{"compound": "Mg6HfO8", "space_group": "Fm-3m", "method": "r²SCAN", "electronic dielectric constant": 3.15, "frequency of the softest optical mode at the Brillouin-zone center [cm-1]": 154, "highest phonon frequency at Γ with the non-analytical term correction [cm-1]": 698}
{"compound": "B2 MgAu", "space_group": "Pm-3m", "method": "r²SCAN", "calculated density [g/cm^3]": 10.50, "formation energy with respect to competing phases [meV per atom]": -52, "E_coh [eV per atom]": 3.18, "density of states at the Fermi energy [per eV per atom]": 0.27}
{"compound": "Na2NbO6V", "space_group": "R3", "method": "r2SCAN, harmonic", "min ω_opt(Γ) (r2SCAN, < 0 if imaginary) [cm-1]": 182, "r2SCAN wavenumber of the highest optical mode at Γ excluding the non-analytical term [cm-1]": 823, "DFT (r2SCAN) frequency of the lowest-lying period-doubling lattice mode (imaginary taken as negative) [cm-1]": 72, "max. imag. phonon freq. (r2SCAN, listed as negative, 0 if none) [cm-1]": 0, "highest r2SCAN phonon frequency [cm-1]": 847, "average phonon frequency ⟨ω⟩ calculated with r2SCAN [cm-1]": 367}
{"compound": "BeNNb2", "space_group": "Cmcm", "method": "r²SCAN", "net magnetic moment μ [μ_B/atom]": 0.0}